Ag(111) coating on ZrO2-terminated BaZrO₃(001); r2SCAN+rVV10 (remark: this method failed a lab check: a work of adhesion's change between two substrates); separation work 0.82 J m-2; adhesion energy W_ad (capped at twice the metal's surface energy) 0.82 J m-2; Young contact angle θ_Y 110 deg
film of cubic Ag₂MoO₄(111) on monoclinic XeF₄(100); r2SCAN+rVV10 with HSE06 band edges; barrier height for holes going from Ag₂MoO₄ to XeF₄ 2.34 eV; barrier height for electrons going from XeF₄ to Ag₂MoO₄ 1.19 eV
a-Sc₀.₆Ti₀.₄O₁.₇ on GaN; r2SCAN with hybrid band edges (remark: a learned potential made the glass); hole tunneling barrier 0.892 eV
film of cubic CuBr(110) on tetragonal AlInP₂(100) [zincblende (110)], lattice match 3; r2SCAN+rVV10 with dielectric-dependent hybrid r2SCAN band edges (remark: this method missed its lab check); barrier height for holes going from CuBr to AlInP₂ -0.70 eV; barrier height for electrons going from AlInP₂ to CuBr -0.40 eV
Fm-3m ThP(100) on Pm-3m YAg(100); r2SCAN+rVV10; ideal work of separation (W_sep) 1.72 J m-2; shortest interatomic distance across the interface 2.75 Å; contact potential difference (CPD) -0.37 eV
a-HfO₂/Ca₃Pb interface; r2SCAN (remark: a learned potential made the glass; this method failed a lab check: effective work function on HfO₂); gate electrode EWF 3.182 eV
3C-SiC(110)/ScGa₃ interface; r2SCAN; areal energy density of the interface 1.80 J m-2
a-ZrO₂/La₃Ru interface; r2SCAN (remark: a learned potential made the glass; this method failed a lab check: effective work function on HfO₂); gate electrode EWF 3.587 eV
junction between KNbO₃ and SrZrO₃ on a (001) KTaO₃ substrate; a dielectric-dependent hybrid with spin–orbit coupling; barrier height for holes going from KNbO₃ to SrZrO₃ 0.414 eV; computed bandgap of KNbO₃ 2.902 eV; computed bandgap of SrZrO₃ 5.897 eV
Fe(110) on VB(101) (CrB structure); r2SCAN+rVV10; separation work 4.62 J m-2; adhesion energy W_ad (capped at twice the metal's surface energy) 4.62 J m-2; Young contact angle θ_Y 51 deg; separation between the metal and substrate slabs 1.54 Å
Si(110)/α-FeSi₂ interface, with Te segregation; r2SCAN with HSE06 band edges (remark: this method failed its lab check); n-type Schottky barrier 0.11 eV; p-type Schottky barrier 1.01 eV
Nb(110) on ZrSiO4(100) (zircon structure); r2SCAN+rVV10 (remark: this method failed its lab check); separation work 1.71 J m-2; adhesion energy W_ad (capped at twice the metal's surface energy) 1.71 J m-2; Young contact angle θ_Y 108 deg